Simulation summary

formula & symmetry & case & method & minimum optical phonon frequency ω_min at the Γ point (imaginary modes negative) [cm⁻¹] \\
\hline
YP₅ & P2₁/m & +0.8% uniaxial strain along [010] & MACE-MPA-0 (machine-learned potential) & 88.78 \\
GeSi₄C₄Sn & P3m1 & - & PET-OMat-S (machine-learned potential) & 62.63 \\
AuMg3Zn2 & Amm2 & - & DFT-HSE06 & 72.70 \\
HfCu₂Rb₂S₄ & C222 & +3% uniaxial strain along [001], other dimensions held & DFT-PBEsol & 49.21 \\